DFT results

HSE06 gives S substituting for B in W$_2$NiB$_2$ (Immm) (on 1 of 14 sublattice sites) a D(E) averaged from about 0.4 eV below to about 0.4 eV above E$_F$ of 0.249 states/eV per atom.
AM05 predicts that TiCrN2 (P-3m1) (remark: not the ground state) has a D(E) averaged from about 0.4 eV below to about 0.4 eV above E$_F$ of 0.643 states/eV per atom, a spin polarization P close to the Fermi level of 39.40 % and a highest spin magnetic moment among all atomic sites of 2.472 Bohr magnetons.
BEEF-vdW gives ZrTiNi$_4$Te$_6$ (Pm) a D(E) averaged from about 0.4 eV below to about 0.4 eV above E$_F$ of 0.867 states/eV per atom and a ΔH$_{mix}$ relative to TiNi$_2$Te$_3$ (P21/m) and ZrNi$_2$Te$_3$ (P21/m) of 2.053 meV/atom.
HSE06 predicts that Zr substituting for Ti in TiMo$_2$Al$_8$ (Cm) (on 1 of 5 sublattice sites) has a D(E) averaged from about 0.4 eV below to about 0.4 eV above E$_F$ of 0.282 states/eV per atom.